Simulation summary

MgYRh2Si2 [C2/m] by DFT-PBEsol => average volume per atom 16.4 Å³/atom
LuPo2Rb [R-3m] by LC-ωPBE => Voigt–Reuss–Hill shear modulus 18.09 GPa, VRH Young's modulus 45.02 GPa, ν_VRH 0.244, longitudinal sound velocity vl (polycrystalline) 2.689 km s⁻¹, polycrystalline transverse sound velocity 1.565 km s⁻¹, θD from elastic constants 153.6 K
zinc-blende MgSe [F-43m], Cr replacing Mg (Cr_Mg), 3.7% Cr-doped by PBEsol+DMFT => largest lasting magnetic moment of any d shell in the paramagnetic regime 3.917 μB, maximum instantaneous local moment of a d shell 3.972 μB
D022 NbPd3, Li replacing Pd (Li_Pd) (site 1 of 2), 6.67% Li-doped by HSE12s => electronic density of states near the Fermi level (within about 0.4 eV) 0.397 states/eV per atom
Ti4Co3IrAs4 [P-43m] by DFT-HSE06 => Voigt–Reuss–Hill shear modulus 94.52 GPa, VRH Young's modulus 243.2 GPa, TiIrAs–TiCoAs mixing energy (F-43m endmembers as reference) 25.09 meV per atom, ν_VRH 0.287, longitudinal sound velocity vl (polycrystalline) 6.273 km s⁻¹, polycrystalline transverse sound velocity 3.431 km s⁻¹
ordered Mg0.5Zn0.5Se0.25Te0.75 [P1] by DFT-HSE06 => calculated width of the largest electronic gap close to EF 1.777 eV, calculated occupied-unoccupied gap 1.777 eV
Ag5Cu4 (10-11) [P-3m1], d_slab = 9.5 Å by DFT-r2SCAN => surface energy γ 1.05 J/m2
V5Pd7 [C2/m] by PET-MAD-S 1.6 (machine-learned potential) => average volume per atom 14.0 Å³/atom